First-principles data

an intermediate of the gas-phase protolysis MoO(NH2)3Cl + NH3 → MoO(NH2)4 + HCl, singlet, whose only reacting bonds are the old H-N and the new Mo-N, off the path
functional: ωB97X-D3(BJ)
ΔS with respect to the free reactants at 298 K and 1 bar: -140.0 J/(mol K)
Σq_Hirshfeld (atoms of reactant 1): -0.13 e

intermediate in the gas-phase ligand-exchange reaction WOF$_4$ + TiCl$_4$ → WOClF$_3$ + TiCl$_3$F, S = 0, new bonds formed and old bonds not yet broken
functional: ωB97X-D3(BJ)
ΔS with respect to the free reactants at 298 K and 1 bar: -158.0 J/(mol K)
Σq_Hirshfeld (atoms of reactant 1): -0.02 e

reactant complex (RC) for the ligand-exchange reaction MoO$_2$(CH$_3$)Cl + Al(CH$_3$)$_3$ → MoO$_2$(CH$_3$)$_2$ + Al(CH$_3$)$_2$Cl in the gas phase, calculated as a singlet
functional: ωB97X-D3(BJ)
ΔS with respect to the free reactants at 298 K and 1 bar: -195.4 J/(mol K)
r(O–Al) for the extra bond linking the two reactants: 1.80 angstrom
O–Al Mayer BO (additional inter-reactant bond): 0.76
Σq_Hirshfeld (atoms of reactant 1): -0.13 e

the product complex of the gas-phase protolysis PtF6 + PH3 → Pt(PH2)F5 + HF, triplet
functional: ωB97X-D3(BJ)
ΔS with respect to the free reactants at 298 K and 1 bar: -104.1 J/(mol K)
r(F–P) for the extra bond linking the two reactants: 4.23 angstrom
F–P Mayer BO (additional inter-reactant bond): 0.16
Σq_Hirshfeld (atoms of reactant 1): -0.54 e
sum of atomic spin populations over the first reactant: 1.16